Calculated properties

At the HSE06 on r2SCAN geometries level, 4H-SiC (P63mc) with Tl on 2.78% of the C sites (1.3×10²¹ cm⁻³) (periodic array of neutral dopants, site beside 4 Si (hexagonal), at the undoped r2SCAN lattice, site symmetry 3m, no spin-orbit coupling) (remark: not checked against measurements; another form is close in energy, and other methods may prefer it) shows a calculated Tl p in-gap level position (majority spin, mean) relative to the valence band maximum of 1.17 eV, a calculated lowest energy of the majority-spin Tl p-like state in the forbidden gap, measured from the valence-band maximum of 1.01 eV, a calculated highest energy of the majority-spin Tl p-like gap state above the top of the valence band of 1.34 eV, a degree of filling of the majority-spin thallium p level in the forbidden gap of 100 % and a fraction of the majority-spin Tl p in-gap state localized on Tl of 33 %.
According to RPBE at r2SCAN's lattice, a vacancy of Sr next to interstitial H in tetragonal SrTiO3 [I4/mcm] (charge -1, Cs symmetry, local vibrational mode: the highest of 2, mainly a stretch of O-H) (remark: the perfect host has unstable modes in r2SCAN) has a vibrational frequency in the harmonic approximation of 3675 1/cm.
At the r²SCAN level, O on As's site next to a vacancy of As in zinc-blende GaAs [F-43m] (net spin 1 μB at charge +1 and 0 μB at charge 0, in a metastable form at charge +1) (remark: one charge is never the lowest (negative U); one vibration describes it poorly; such values missed their lab check) shows an energy of the effective phonon mode at charge +1, 1D configuration coordinate for the +1/0 transition of 8 meV, a Huang–Rhys factor on the q = 0 potential energy surface, starting from the q = +1 structure of 28, an energy of the effective phonon mode at charge 0, 1D configuration coordinate for the +1/0 transition of 10 meV and an emission FWHM at 0 K for electron capture in charge state +1 of 0.06 eV.
At the HSE06 (partly with r2SCAN force constants) + T-matrix and Boltzmann transport level, substitutional La on the Si site (La_Si) in 4H-carborundum (4H polytype, quasi-cubic (k) Si site, neutral, 1 unpaired electron, 1e20 defects/cm³, averaged over directions) (remark: the same calculation in r2SCAN missed its lab check; leaves out scattering by the defect's spin or reorientation; from a small supercell, whose images affect the defect strongly; the force constants are rough) shows a kL (T = 300 K, boundary scattering length 20 nm) of 25.1 W/(m K), a kL (T = 300 K, boundary scattering length 100 nm) of 52.3 W/(m K) and a kL (T = 300 K, boundary scattering length 1000 nm) of 78.5 W/(m K).
At the r²SCAN level, an O atom (bonded to 1 In, 1 Ga and 2 Zn; to 1 In, 1 Ga and 1 Zn without the defect; 2.76 Å from the defect) at an O vacancy holding two H (charge 0; as two H on metals; the missing O was bonded to 1 In, 1 Ga and 2 Zn; nearest metals Ga at 1.8 Å, Zn at 2.1 Å, In at 2.4 Å, Zn at 2.6 Å and Ga at 3.3 Å) in amorphous indium gallium zinc oxide with an atomic ratio of In:Ga:Zn = 1:1:4 (remark: such values missed their lab check; a learned potential made the glass; the sign means little, as η is near 1) shows a ¹⁷O quadrupole coupling constant (C_Q) of -3.59 MHz and a quadrupolar asymmetry of 0.93.
At the r2SCAN+rVV10 level, the etch step (*Ge)GeCl3 → *GeCl + GeCl2(g) (GeCl2 leaving; once the site has reacted with 2 HCl) on Ge(100)-(2×1), with one H on each dimer atom (1.28 nm² cell) (remark: its k-points omit Γ, so the gap may be too wide; may include the relief of strain in an etched pit) shows a highest occupied energy level of the slab relative to vacuum after the reaction step and removal of any gaseous product of -5.13 eV and a bottom of the slab's unoccupied states relative to vacuum at the end of the step, with any evolved gas removed of -3.63 eV.
At the rev-vdW-DF2 level, Nb in place of one Mo atom in the top plane of the stepped Mo(321) surface (remark: this method missed its lab check on pure metals) shows an E_f(Nb_Mo) with respect to solid Nb and Mo of -0.44 eV and an E_seg (vs. equivalent site 4.0 Å deep, negative when this site is preferred) of -0.08 eV.
At the HSE06 on r2SCAN geometries level, the nearest metal to an H on metal at an O vacancy holding one H (charge -1; with two electrons trapped on metals) in amorphous indium gallium zinc oxide with an atomic ratio of In:Ga:Zn = 2:1:2 (remark: such values missed their lab check, which had only other elements; a learned potential made the glass; most sites may ionize in a larger cell; some sites aren't minima in HSE06; some sites include a lasting rearrangement of the glass; most sites are probably less stable than at charge +1) shows an average absolute ¹¹⁵In quadrupole coupling constant C_Q over 10 sites occupied by In of 287 MHz, an unsigned quadrupolar coupling C_Q of the ¹¹⁵In nucleus, lowest value among 10 sites where the species is In of 164 MHz, a highest absolute value of C_Q(¹¹⁵In) across 10 sites occupied by indium of 523 MHz, a 1σ width of the distribution of indium-115 quadrupolar coupling (C_Q) magnitudes over 10 In sites of 116 MHz, a size of the quadrupole coupling C_Q of ¹¹⁵In, mean over the 3 sites where it's bonded to 4 O and 1 H of 333 MHz and a size of the quadrupole coupling C_Q of ¹¹⁵In, mean over the 7 sites where it's bonded to 5 O and 1 H of 267 MHz.
According to r²SCAN, an In atom (bonded to 5 O; to 6 O without the defect; 2.71 Å from the defect) at an O vacancy (charge 0; the missing O was bonded to 4 In; nearest metals In at 1.9 Å, In at 2.2 Å, In at 2.3 Å, In at 2.7 Å and In at 3.9 Å) in amorphous indium gallium zinc oxide with an atomic ratio of In:Ga:Zn = 4:1:1 (remark: not checked against measurements; a learned potential made the glass; with the core hole its sign may differ) has an initial-state In 1s binding energy relative to the average for indium in the defect-free film of -0.11 eV and an initial-state ΔBE(In 1s) vs. the same atom without the defect of 0.20 eV.
According to RPBE, niobium impurity at the CSL Σ5 (310)[001] symmetric tilt boundary in fcc copper (one solute atom per 0.81 nm²) (remark: only its sign in r2SCAN was checked against measurements) has a change in Griffith work of interfacial separation per solute atom (Rice-Wang, negative if embrittling), solute at the energetically preferred site on either fracture surface of 0.57 eV.
At the r2SCAN+rVV10 level, mode I cleavage on (10-10) in hafnium(IV) selenide [#164] (1T polytype, cut between atomic planes 1.08 Å apart, with Se outermost on both sides) shows a cohesive stress at a rigid separation of 1.05 Å of 10.3 GPa, a cohesive stress at a rigid separation of 1.4 Å of 6.86 GPa, a cohesive stress at a rigid separation of 1.9 Å of 3.61 GPa, a cohesive stress at a rigid separation of 2.6 Å of 1.63 GPa and a cohesive stress at a rigid separation of 3.6 Å of 0.63 GPa.
At the r2SCAN on HSE06 geometries level, a substitutional In dopant (In_C) in carbon [#227] (charge +1, spin 1, about C3v symmetry, nucleus: C with 4 C at 1.52 to 1.55 Å, 2.28 Å from the atom with the most spin, mean of 6 alike) (remark: in a test radical the isotropic part was over 25% off the all-electron value) shows an isotropic ¹³C hyperfine coupling constant of 12.3 MHz and a ¹³C anisotropic hyperfine parameter b (A∥ = a + 2b) of 2.80 MHz.
According to r²SCAN, substitutional Zn on the Al site next to substitutional Ti on the Al site (Zn_Al–Ti_Al) in wurtzite aluminium nitride [#186] (charge 0) has a Bader charge of one N atom 1.2 Å from the defect center of -1.95 e, a Bader charge of one N atom 2.1 Å from the defect center of -2.16 e, a mean QTAIM charge q(N) of 2 atoms 2.5 Å from the centre of the defect of -2.25 e, a mean QTAIM charge q(N) of 2 atoms 3.1 Å from the centre of the defect of -2.16 e, a Bader charge of one N atom 3.4 Å from the defect center of -2.25 e and a mean QTAIM charge q(Al) of 2 atoms 3.9 Å from the centre of the defect of 2.41 e.
According to r2SCAN+rVV10, the band of the bend of SiH bonded to two Cl and Si (2 modes per cell) at the reacting site after the step SiHCl3(g) → SiHCl2* + Cl* (at two neighbouring top atoms (bare Si and bare Si)) on otherwise H-terminated Si(111) (1.2 nm² cell) (remark: the product may have lower forms) has a harmonic wavenumber of the lowest mode in the band of 758 1/cm, a harmonic frequency ω of the band's highest-frequency mode of 780 1/cm, a harmonic frequency (E ⊥ surface) of 763 1/cm and an IR frequency in the harmonic approximation, with the E-field along the surface of 775 1/cm.
According to r2SCAN+rVV10, SiH2Cl2 on the InP(100) 2×2 reconstruction, P-dimer terminated, one H per dimer (coverage 0.72 per nm², reacted: split into SiH2Cl (on P) and Cl (on In), 1 Si-Cl bond opened) (remark: not checked against measurements; other products may be lower) has a reactive chemisorption energy, gas-phase reference (negative = exothermic) of -0.68 eV.
According to HSE06//r2SCAN+rVV10, Cl-adsorbed In0.5Ga0.5As(110) (θ = 1.4 Cl/nm², initially adsorbate-free surface) (1.46 nm² cell) (remark: a rebuilt layer, which a real surface needn't reach; r2SCAN+rVV10 missed its lab check on level shifts; the alloy is an ordered stand-in) has a HOMO level of the slab's upper half relative to vacuum of -5.64 eV and a lowest unoccupied eigenvalue of the upper half of the slab, aligned to the vacuum level of -4.14 eV.
According to r2SCAN+rVV10, the reaction Hf(NMe2)4 → Hf(NMe2)3* + NMe2* (dissociative adsorption) on bare rutile SnO2(110) (1.29 nm² cell) (remark: this method missed its lab check on barriers; a higher saddle may lie on the way; charge probably enters the slab's conduction band, so it's sensitive to the k-mesh and method; its electronic state is in doubt; sensitive to the slab's thickness; the saddle covers only a later part of the step) has an apparent barrier referenced to separated reactants of -3.61 eV.
According to RPBE on r2SCAN geometries, Zr diffusion by exchange with a vacancy in ruthenium monoaluminide [#221] (on Al's site, paired with a vacancy of Al) (remark: not checked against measurements; a structure wasn't relaxed in its final electronic state; an upper bound; activation energies built on it missed their lab check) has a migration energy for three-dimensional diffusion of 2.99 eV and a maximum saddle-point energy of the dopant-moving jumps, with the lowest dopant–vacancy pair as zero of 2.90 eV.
According to r²SCAN, a Ga atom (bonded to 5 O; 3.88 Å from the defect) at interstitial H (charge -1; as H on metal; nearest metals Ga at 1.7 Å, Zn at 1.8 Å, Ga at 2.8 Å, Ga at 3.0 Å and Ga at 3.1 Å) in amorphous indium gallium zinc oxide with an atomic ratio of In:Ga:Zn = 1:4:1 (remark: not checked against measurements; a learned potential made the glass; usually not the lowest form at this charge; without the cell's charged background, about 0.2 eV higher per unit of positive charge; with the core hole its sign may differ) has an initial-state Ga 1s binding energy relative to the average for gallium in the defect-free film of -0.42 eV and an initial-state ΔBE(Ga 1s) vs. the same atom without the defect of -0.01 eV.
At the one-shot HSE06 on r2SCAN+rVV10 orbitals and geometries level, a free-standing HfO2 slab (parent phase: antipolar orthorhombic Pbca, orientation: (201), cation layers: 8) (indexed on a 10.0 × 5.2 × 5.0 Å cell, with 6 H2O taken up on each face per 74 Å² cell) (remark: not checked against measurements) shows a total energy referenced to the bulk monoclinic (P21/c) crystal and isolated H2O molecules at T = 0 K of 43.4 meV per cation and a ΔE_bulk of the parent phase relative to the m-phase (P21/c) of 56.9 meV per cation.
According to LAK on r2SCAN geometries, an In atom (bonded to 6 O; 3.68 Å from the defect) at an O vacancy holding two H (charge 0; as two H on metals; the missing O was bonded to 3 In and 1 Ga; nearest metals In at 2.1 Å, Ga at 2.2 Å, In at 2.4 Å, In at 2.4 Å and Ga at 3.7 Å) in amorphous indium gallium zinc oxide with an atomic ratio of In:Ga:Zn = 3:2:1 (remark: such values missed their lab check, which had only other elements; a learned potential made the glass) has a ¹¹⁵In nuclear quadrupole coupling constant (C_Q) of -163 MHz.
At the r2SCAN on r2SCAN+rVV10 geometries level, a free-standing (101) film of 8 cation layers cut from polar orthorhombic (Pca21) Hf0.5Zr0.5O2 (polar axis c, Hf and Zr in alternate planes, with 3 HF taken up on each face per 37 Å² cell) (remark: not checked against measurements; includes the effect of the field from its faces' net charge; the bare film is only metastable; it may have no barrier to the lower form; only metastable) shows a mean HF uptake energy per molecule, relative to the adsorbate-free film (negative if downhill) of -2.056 eV.
At the level of a mean-field microkinetic model on optB88-vdW//rev-vdW-DF2 (worse than guessing on published processes), thermal ALD of Ni2Al3 on Al-terminated Ni2Al3(10-11) from Ni(CH2CHCH2)Cp, then Al(CH3CH(CH2)CH3)3 (doses: 10 Pa for 2 s then 100 Pa for 10 s, with 5 s purges) (remark: this model missed its lab check; growth from the precursor alone may be false; the model has no sink for the precursor's carbon, so any that stays limits growth; no growth of Ni2Al3, with solid Al4C3 favoured; that may be false, as this functional puts deposition too far uphill; the co-reactant alone keeps depositing its own metal) shows a net Al growth per cycle at 100 °C of 0.00 atoms/nm² and a net Ni growth per cycle at 100 °C of 0.00 atoms/nm².
At the GGA-PBEsol level, the band of the Si-O stretch of OH bonded to Si (mixed with the motion of the slab's own bonds; bend of OH bonded to Si; 5 modes per cell) at the reacting site before the step Hf-O-H* + TiCl4 → Hf-O-TiCl3* + HCl (earlier: HfCl4 binds at O-H and loses Cl as HCl, then H2O replaces the grafted group's Cl with OH, releasing HCl (three times)) on (101) surface of α-cristobalite SiO2 with 4.9 Q³ silanols/nm² (1.6 nm² cell) (remark: not checked against measurements; rough, from few k-points) shows an in-plane IR intensity per cell (x + y) of 400 km/mol.
According to RPBE//rev-vdW-DF2, the dissociation of adsorbed cyclo[C(CH3)CH2CH2CH2CH] into adsorbed cyclo[C(CH3)CH2CH2CHCH] and adsorbed H on the Si-terminated (210) surface of HfSi (cell axes ordered b < c < a) (remark: not checked against measurements) has a ΔEr (each adsorbed species calculated separately) of 0.70 eV.
According to rev-vdW-DF2, the surface reaction HCOOH(ads) → HCOO(ads) + H(ads) on Cp-covered Ru(10-15) (1.8 Cp nm⁻²) (1.69 nm² cell) (remark: this method missed its lab check on clean surfaces' barriers; any barrier to entering the layer is left out) has an Ea,app (from the gas-phase reactant) of -0.86 eV.
At the r2SCAN+rVV10 level, the reaction O-H* + Zr(NEtMe)4 → O-Zr(NEtMe)3* + HNEtMe (first ligand exchange) on amorphous InGaZnO4 with a surface OH density of 6.9 nm⁻² (1.16 nm² cell) (remark: not checked against measurements; crowded by its periodic images; one patch of a glass that a learned potential made) shows an adsorption energy prior to reaction (negative values indicate binding) of -2.47 eV.
At the r²SCAN level, an interstitial Ti in organosilicate glass (SiCOH) with a methyl-to-Si ratio of 1 (Fermi level at mid-gap) (remark: not checked against measurements; the glass is a bond-switching model; a higher charge may be more stable; no lower charge was tried) shows a minimum-energy charge state q of 1 e.
At the HSE level, substitutional Pb on the Ga site (Pb_Ga) in hexagonal gallium mononitride (charge 0, spin 1/2, about C3v symmetry, nucleus: N with 3 Ga at 1.92 Å and 1 Pb at 2.25 Å, with the most spin) shows a ¹⁴N principal hyperfine coupling constant (smallest in magnitude) of 48.4 MHz, a ¹⁴N HFC principal value Aii (second largest in magnitude) of 48.4 MHz, a largest-magnitude principal component of the nitrogen-14 hyperfine interaction of 78.4 MHz and a part of the ¹⁴N hyperfine constant a_iso due to core-electron spin polarization of -9.38 MHz.
According to r2SCAN+rVV10, GaMe3 adsorbed on fluorinated rutile GeO2(110), with 5.6 terminal F and 5.6 bridging F per nm² (coverage 0.93 per nm², intact) (remark: the gap nearly closes, so it's sensitive to the cell and method) has a net charge of the adsorbed species by Bader partitioning of 0.37 e, an adsorption-induced vacuum level shift of -1.13 eV and a size of the Hirshfeld-partitioned spin moment on the adsorbed species of 0.36 μ_B.
According to PBEsol on HSE06 geometries, an O vacancy with added 2 H (charge +4; 6.8 Å into the amorphous In3GaZn2O8 from the interface; nearest its centre are O at 1.4 Å, In at 2.0 Å and In at 2.0 Å) in a stack of all-amorphous Al2O3-on-In3GaZn2O8 stack (remark: atoms' shifts narrowly missed their lab check; one small model of the interface; includes a wider rearrangement of the stack; an unsure alignment; the passivant doesn't stay bonded at the defect; the defect has rebonded away from its first site) has a defect-induced O 1s core-level binding-energy shift without final-state effects, for an individual atom 3.9 Å from the defect centre of 0.46 eV, a defect-induced Zn 2p core-level binding-energy shift without final-state effects, for an individual atom 4.0 Å from the defect centre of 0.58 eV, a change in In 3d binding energy on introducing the defect (initial-state model, single atom, lower in value of 2 kinds of site 4.5 Å from the defect centre) of 0.27 eV, a defect-induced initial-state In 3d binding-energy shift for one atom 4.5 Å from the defect center (higher-valued of 2 site types at that distance) of 0.50 eV, a defect-induced O 1s core-level binding-energy shift without final-state effects, for an individual atom 4.5 Å from the defect centre of -0.17 eV and a defect-induced In 3d core-level binding-energy shift without final-state effects, for an individual atom 4.7 Å from the defect centre of 0.51 eV.
At the r2SCAN+rVV10//rev-vdW-DF2 level, Mo((CH3)3CNH)((CH3)3CN)N adsorbed on Mo/N-terminated β-Mo2N(001) (remark: the same calculation in rev-vdW-DF2 missed its lab check) shows a formation energy w.r.t. Mo(s) + CH4(g) + NH3(g) + H2(g) of 3.43 eV.